DFT-LDA predicts that MgCu2TiS4 in I-4 has a formation energy of -1.00 eV per atom.
DFT-LDA gives Hf2V3Co in R-3m (remark: doubtful: it includes the strain energy of another functional's geometry) a formation energy of -0.20 eV per atom.